[BEEF-vdW] CoV₃Hf₂ in R-3m (remark: doubtful: the average over energy may be far from the value at the Fermi level itself, and can even change the other way): D(E) averaged from about 0.4 eV below to about 0.4 eV above E_F = 1.064 states/eV per atom
[r2SCAN+D3(BJ)] Sr3Bi2S4Te2 in R-3m, K substituting for Sr (site 2 of 2), 1 in 9 (remark: doubtful: the moment doesn't fit the electron count, so bands are partly filled on this k-mesh): net spin magnetization integrated over the cell = 0.556 Bohr magnetons, maximum spin magnetic moment on a single atom = 0.149 Bohr magnetons
[LDA] CoVAs in Pnma, (001)-oriented surface, 6.8-Å-thick slab: work function Φ = 4.20 eV
[PBEsol] AgPd₂RhSc₄ in R-3m: bulk modulus = 120 GPa
[r2SCAN] CoMn₃ in P6₃/mmc, Ni substituting for Mn, substituted fraction x = 1/18: ΔE_sub = -0.28 eV
[LDA] ZnBeS₂, (11-20) slab, ≈7-Å-thick layer, film plane {110} in the underlying cubic frame, outermost S exchanged for Se: theoretical minimum direct energy gap = 3.161 eV
[r2SCAN] SnPdLa in Pnma, Ba substituting for La, substituted fraction x = 1/8: a = 7.786 Å, b = 4.813 Å, c = 7.972 Å, mean distance between the dopant and its 16 nearest neighbours = 3.599 Å, relative variation of the volume per atom = 1.318 %
[HSE06] HfY₅P₆ in C2/m, (010)-oriented surface, 5.9-Å-thick slab: D(E) averaged from about 0.2 eV below to about 0.2 eV above E_F = 0.271 states/eV per atom
[r2SCAN] USbSe in P4/nmm, (100)-oriented surface, 8.2-Å-thick slab: γ_surf = 0.80 J/m²
[HSE06+D3] Al₂Mg₂S₂Se₃ in P-3m1, two-dimensional (2D) nanosheet, 1 layer thick: average nearest-neighbour interatomic distance = 2.372 Å, out-of-plane distance between the outermost atoms = 12.28 Å, a = 3.802 Å
[HSE12] HfGa₂Cd₃O₈ in Cm, neutral vacant O site (site 2 of 8), 28-atom supercell: theoretical gap between the highest occupied and lowest unoccupied levels = 1.278 eV
[WC] IrRuMgGe in F-43m, (110)-oriented surface, 8.5-Å-thick slab (remark: doubtful: it includes the strain energy of another functional's geometry): γ_surf = 1.81 J/m²
[rMS-RPBEl] Sn2Ge3C in P3m1: D(E) averaged from about 0.4 eV below to about 0.4 eV above E_F = 0.134 states/eV per atom
[rMS-RPBEl] CaLaCo4Ge4 in P4/mmm, Zr substituting for La, 1 in 4: D(E) averaged from about 0.4 eV below to about 0.4 eV above E_F = 0.579 states/eV per atom
[WC] BeMgGe₂P₄ in C2 (remark: doubtful: it includes the strain energy of another functional's geometry): formation energy referenced to the I-42d phases of MgGeP₂ and BeGeP₂ = 45.92 meV/atom
[r2SCAN] YVO4 in I41/amd, Zn substituting for V, 1 in 8: ΔE_sub = 10.95 eV